Computed values

DFT (PBEsol) run on amorphous InGaZnO4 with 6.9 OH/nm², band of the wag of SiH2 bonded to N and O (one mode per cell) at the reacting site before the step O-SiH2(NHtBu)* + H2O → O-SiH2(OH)* + tBuNH2 (earlier: SiH2(NHtBu)2 binds at O-H and loses NHtBu as tBuNH2), cell covering 1.2 square nanometres (remark: not checked against measurements; one small patch, and a learned potential made the glass; rough, from few k-points) finished: per-cell infrared absorption intensity summed over x and y in the surface plane = 420 km/mol
r2SCAN+rVV10 run on clean Ir(111) surface, band of the bend of IrH bonded to 9 Ir and Si (the lower in wavenumber of 2 such; one mode per cell) at the reacting site after the step SiH3* → SiH2* + H* (earlier: SiH4 dissociates at its bond to H), cell covering 1.0 square nanometres (remark: not checked against measurements; one H had left the Si atom beforehand, which the equation doesn't show; the product may have lower forms) finished: IR intensity per cell with the field normal to the surface = 0.0 km/mol
DFT (PBEsol) run on amorphous SiO2 with 4.1 OH/nm², band of the C-C stretch of CH3 bonded to C (mixed with the N-C stretch of CH3 bonded to N; N-C stretch of CH2 bonded to C and N; the higher in wavenumber of 2 such; one mode per cell) at the reacting site after the step O-H* + (O)2Hf(NEtMe)2* → (O)3Hf(NEtMe)* + HNEtMe (earlier: Hf(NEtMe)4 binds at O-H and loses NEtMe as HNEtMe, then the grafted group loses NEtMe as HNEtMe to another O-H), cell covering 1.5 square nanometres (remark: not checked against measurements; one small patch, and a learned potential made the glass; the product may have lower forms) finished: IR intensity per cell with the field normal to the surface = 87 km/mol
r2SCAN+rVV10 run on hydroxylated (0001)-oriented wurtzite ZnO surface with 5.6 × 10¹⁴ bridging OH/cm², band of the O-H stretch of weakly hydrogen-bonded OH bonded to three Zn (one mode per cell) at the reacting site after the step O-H* + MoO2Cl2 → O-MoO2Cl* + HCl, cell covering 1.1 square nanometres (remark: not checked against measurements; the slab has an unscreened polarization field; the product may have lower forms) finished: IR intensity per cell with the field normal to the surface = 11 km/mol